Computed values

GeSi₂O₆ (C2, monoclinic), cell parameters taken from SnSi₂O₆ | GGA-PBE | mean nearest-neighbor separation 1.648 angstrom | mean distance between the germanium site and the 4 closest atoms 1.763 angstrom
Ti₂CuAl₃ (Cm, monoclinic), (010) in-plane biaxial strain of +1.5%, no out-of-plane cell relaxation | r²SCAN | mean nearest-neighbor separation 2.704 angstrom | shortest Ti–neighbor distance in the first coordination shell 2.714 angstrom | longest Ti–neighbour distance in the first coordination sphere 3.013 angstrom
InAlBi₂ (R3̄m, rhombohedral), cell parameters taken from InAlSb₂ | GGA-PBE | mean nearest-neighbor separation 2.933 angstrom | mean distance between the bismuth site and the 6 closest atoms 2.987 angstrom
Mg₂Cd₃HgTe₆ (Cm, monoclinic), (100) in-plane biaxial strain of +3%, no out-of-plane cell relaxation | GGA-PBE | mean nearest-neighbor separation 2.898 angstrom | shortest Te–neighbor distance in the first coordination shell 2.878 angstrom | longest Te–neighbour distance in the first coordination sphere 2.944 angstrom
Ti₄PdPt₃Sn₄ (P4̄3m, cubic), +2.25% shear, axes [110] and [001] | r²SCAN | mean nearest-neighbor separation 2.650 angstrom | shortest Ti–neighbor distance in the first coordination shell 2.646 angstrom | longest Ti–neighbour distance in the first coordination sphere 2.734 angstrom
VIr₃ (Pm3̄m, cubic), cell parameters taken from VPt₃ | GGA-PBEsol | mean nearest-neighbor separation 2.735 angstrom | mean distance between the iridium site and the 12 closest atoms 2.735 angstrom
Sn2GeSiO8 (Cmmm), +1.5% uniaxial strain along [010], other dimensions held | GGA-PBEsol | mean nearest-neighbor separation 1.869 angstrom | shortest Sn–neighbor distance in the first coordination shell 2.023 angstrom | longest Sn–neighbour distance in the first coordination sphere 2.114 angstrom
HfTi₂Nb₂N₅ (R3m, rhombohedral), -3% uniaxial deformation along [112̄0], cell otherwise fixed | r²SCAN | mean nearest-neighbor separation 2.141 angstrom | shortest N–neighbor distance in the first coordination shell 2.090 angstrom | longest N–neighbour distance in the first coordination sphere 2.224 angstrom
Hf₄AgZnAl₆ (C2/m, monoclinic), +3% shear, axes [010] and [100] | GGA-PBEsol | mean nearest-neighbor separation 2.733 angstrom | shortest Hf–neighbor distance in the first coordination shell 3.018 angstrom | longest Hf–neighbour distance in the first coordination sphere 3.294 angstrom
PbGePAs (R3m, rhombohedral), cell parameters taken from PbSnPAs | PBE+D3(BJ) | mean nearest-neighbor separation 2.488 angstrom | mean distance between the germanium site and the 4 closest atoms 2.527 angstrom
body-centered cubic tantalum, +1.12% shear, axes [110] and [001] | GGA-PBE | mean nearest-neighbor separation 2.859 angstrom | shortest Ta–neighbor distance in the first coordination shell 2.859 angstrom | longest Ta–neighbour distance in the first coordination sphere 2.890 angstrom
WNbC₂ (P4/mmm, tetragonal), cell parameters taken from TaNbC₂ | GGA-PBEsol | mean nearest-neighbor separation 2.222 angstrom | mean distance between the tungsten site and the 6 closest atoms 2.223 angstrom
RhIr₃O₈ (Cmmm, orthorhombic), (001) in-plane biaxial strain of +2%, no out-of-plane cell relaxation | DFT-LDA | mean nearest-neighbor separation 1.973 angstrom | shortest O–neighbor distance in the first coordination shell 1.966 angstrom | longest O–neighbour distance in the first coordination sphere 2.000 angstrom
TiNiSi₂ (Pmn2₁, orthorhombic), (001) in-plane biaxial strain of +1.6%, no out-of-plane cell relaxation | GGA-PBEsol | mean nearest-neighbor separation 2.424 angstrom | shortest Ni–neighbor distance in the first coordination shell 2.376 angstrom | longest Ni–neighbour distance in the first coordination sphere 2.539 angstrom
RuTi₂ (Fm3̄m, cubic), cell parameters taken from CoTi₂ | GGA-PBEsol | mean nearest-neighbor separation 2.474 angstrom | mean distance between the ruthenium site and the 8 closest atoms 2.474 angstrom
Ga₈Te₃Se₃S₂ (Pm, monoclinic), +4.5% shear, axes [100] and [010] | PBE+D3(BJ) | mean nearest-neighbor separation 2.464 angstrom | shortest Se–neighbor distance in the first coordination shell 2.470 angstrom | longest Se–neighbour distance in the first coordination sphere 2.531 angstrom
TaW₃S₈ (Imm2, orthorhombic), cell parameters taken from TaW₃Se₈ | rev-vdW-DF2 | mean nearest-neighbor separation 2.455 angstrom | mean distance between the sulfur site and the 3 closest atoms 2.462 angstrom
YLaAl₂O₆ (P3̄m1, trigonal), cell parameters taken from YLuAl₂O₆ | GGA-PBE | mean nearest-neighbor separation 1.919 angstrom | mean distance between the lanthanum site and the 6 closest atoms 2.319 angstrom
MoSTe, isolated sheet, biaxial strain ε∥ = +3% | GGA-PBEsol | mean nearest-neighbor separation 2.527 angstrom | z_max − z_min of the atomic positions 3.293 angstrom | shortest Mo–neighbor distance in the first coordination shell 2.438 angstrom | longest Mo–neighbour distance in the first coordination sphere 2.704 angstrom
Mo₃InSe₃ (P6₃/m, hexagonal), (0001) in-plane biaxial strain of -3%, no out-of-plane cell relaxation | GGA-PBEsol | mean nearest-neighbor separation 2.668 angstrom | shortest Mo–neighbor distance in the first coordination shell 2.580 angstrom | longest Mo–neighbour distance in the first coordination sphere 2.711 angstrom
In₂GaAlAs₄ (Pmm2, orthorhombic), cell parameters taken from In₂GaAlSb₄ | GGA-PBE | mean nearest-neighbor separation 2.743 angstrom | mean distance between the arsenic site and the 4 closest atoms 2.786 angstrom
Ta5W5N12 (P321), +1.5% shear strain between [11-20] and [1-100] | GGA-PBEsol | mean nearest-neighbor separation 2.090 angstrom | shortest W–neighbor distance in the first coordination shell 2.071 angstrom | longest W–neighbour distance in the first coordination sphere 2.248 angstrom
L12 CuPt₃ (Pm3̄m, cubic), +2.4% shear, axes [110] and [001] | GGA-PBE | mean nearest-neighbor separation 2.730 angstrom | shortest Pt–neighbor distance in the first coordination shell 2.730 angstrom | longest Pt–neighbour distance in the first coordination sphere 2.777 angstrom
Ni₃Pt (Pm3̄m, cubic), cell parameters taken from Ni₃Fe | GGA-PBEsol | mean nearest-neighbor separation 2.467 angstrom | mean distance between the platinum site and the 12 closest atoms 2.467 angstrom